formula	symmetry	case	functional	remark	result
InMg2AsN4	Pmn2_1, no. 31	-	r2SCAN	-	bulk modulus 146 GPa
W5MoSi2	P-4m2, no. 115	-	HSE06	-	bulk modulus 302 GPa
(11-20)-oriented ZnAg2Sr surface	R3m, no. 160	9.1 Å thick layer	r2SCAN	-	mean distance to the nearest neighbour 2.800 Å; distance between the film's outermost nuclei 6.770 Å; shortest distance between two atoms 2.609 Å
WMoSSe3	R3m	neutral W vacancy, 24-atom cell	rVV10	doubtful: the moment doesn't fit the electron count, so bands are partly filled on this k-mesh	net spin moment of the cell 0.750 μB; largest spin moment on one atom 0.099 μB